Ag4S3O3 in P1 | r2SCAN meta-GGA (remark: doubtful: the gap is so narrow that the bands may be inverted) | m_e* 1.21 mₑ